DFT results

a-GeS$_{2}$, reaction S-S + HBr → S-Br + H-S of one molecule with one S-S bond, at one 2.06 Å bond picked for a low transition state, with the attacked S bonded to 1 S and 1 Ge, and the leaving S to 2 S at an angle of 107° to the bond
functional: PBE0-D3(BJ) on r2SCAN+rVV10 geometries
remark: a learned potential made the glass
theoretical E$_{g}$(Γ) before the molecule arrives: 3.29 eV
theoretical Γ–Γ gap of the periodic cell at the reactant-complex geometry: 3.23 eV
theoretical Γ-point electronic gap of the cell in the reaction's final state: 3.28 eV